Simulation summary

Crystal & Case & Functional & Remark & Result \\
\hline
Ge_3≡Ge• with added OH near the interface of GeO$_{2}$ on Ge(001) & d$_{int}$ = 0.8 Å (in Ge, from interface #1) & DFT (r2SCAN) & one site in one model; the site was built around H, so may be tight; a lower structure may be missing; not checked against measurements & E$_{pass}$ with O$_{2}$ and H$_{2}$ molecules, E$_{F}$ at midgap of Ge, negative means exothermic -2.81 eV; reaction energy ΔE of defect + H$_{2}$O → passivated defect + 1/2 H$_{2}$ (Fermi level at Ge midgap, negative when exothermic) -0.32 eV \\
Si dangling bond (backed by three C) with added OH near the interface of Al2O3 on 4H-SiC(0001) & at a depth of 0.9 Å in 4H-SiC, measured from interface 1 between its Si face (0001) and Al$_{2}$O$_{3}$ & DFT (r2SCAN) & one site in one model; the site was built around H, so may be tight; a lower structure may be missing; its depth differs with its charge; not checked against measurements & passivation reaction energy (negative if exothermic) exchanging atoms with O2 molecules and H2 molecules (Fermi level at mid-gap of 4H-SiC) -5.45 eV; passivation ΔE (exothermic negative) for reaction with H$_{2}$O giving off 1/2 H$_{2}$, Fermi level at gap center of 4H-SiC -2.96 eV \\